Calculated properties

formula, case, theory, remark, ionization potential [eV]
CrSBr (chromium sulfide bromide), 2D slab, WC, -, 5.95
HfZrTiSe6, "2D slab, +1.5% in-plane biaxial strain", WC, -, 5.49
W2MoS3Se3, "2D slab, uniaxial strain εyy = +1.2%, y in-plane and ⊥ shortest lattice vector", BLYP, doubtful, 5.16
AgBP2S6, "2D slab, -1.5% in-plane biaxial strain", DFT (PBE), -, 5.66
SnBiSbTe4, "2D slab, uniaxial strain εyy = +2%, y in-plane and ⊥ shortest lattice vector", DFT (PBEsol), -, 5.09
BiSbTe3, 2D slab, DFT (r2SCAN), -, 5.26
SnPtSe4, 2D slab, hybrid DFT (HSE06), -, 6.12
SnGeS2Se2, "2D slab, uniaxial strain of -1% parallel to the shortest primitive vector", WC, -, 5.69
VReS4, 2D slab, PBE+SOC, -, 5.62
ordered HfSe1.5S1.5, 2D slab, DFT (r2SCAN), doubtful, 6.02
Sb2SSeI2, "2D slab, -3% in-plane biaxial strain", PBEsol+D3(BJ), -, 5.82
TlBr (thallium bromide), "2D slab, +0.8% in-plane biaxial strain", DFT (r2SCAN), -, 5.77
Sb2Te3 (antimony telluride), "2D slab, +3% in-plane biaxial strain", PBE+D3(BJ), -, 5.10
As2Se3, "sheet, +0.8% uniaxial strain along a shortest lattice vector", DFT (PBE), -, 4.98
ZrPtS4, sheet, revPBE, -, 5.95
SnGeRhVTe6, 2D slab, DFT (r2SCAN), doubtful, 4.94
ZrSSe, 2D slab, DFT (PBEsol), doubtful, 5.80
GeO (germanium monoxide), 2D slab, DFT (PBEsol), -, 5.60
ordered ZrS0.25Se1.75, "2D slab, +3% in-plane biaxial strain", HSE06@PBE, -, 6.38
W2MoTe2SSe3, "sheet, +1.5% biaxial strain in its plane", SCAN, doubtful, 5.19
HfTiS2Se2, sheet, DFT (PBE), doubtful, 5.65
W2MoS6, "2D slab, uniaxial strain of +4.8% parallel to the shortest primitive vector, no Poisson relaxation", HSE03, -, 6.03
Sb2SSeTe, 2D slab, HSE06@PBE, doubtful, 6.20
ordered Ga0.5Al0.5Te, "2D slab, +0.8% in-plane biaxial strain", DFT (r2SCAN), doubtful, 5.73
GeSb2SeTe3, "2D slab, -1.5% in-plane biaxial strain", DFT (r2SCAN), doubtful, 4.93
MoW3Se6Te2, "2D slab, uniaxial strain εyy = -1%, y in-plane and ⊥ shortest lattice vector", DFT (PBE), doubtful, 4.75
ordered GeS0.5Se0.5, "2D slab, +4% in-plane biaxial strain", HSEsol, -, 5.33
HfSeTe, 2D slab, DFT (r2SCAN), -, 5.01
NiCl2 (nickel chloride), "2D slab, +1.2% in-plane biaxial strain", DFT (PBEsol), -, 6.41
MoSSe, sheet, HSE06@PBE, doubtful, 6.11
SbGaSe2Te, "2D slab, +0.5% in-plane biaxial strain", PW91, doubtful, 4.62
ordered Sb2Se2.5S0.5, "2D slab, uniaxial strain εyy = +1.6%, y in-plane and ⊥ shortest lattice vector", DFT (PBE), -, 5.69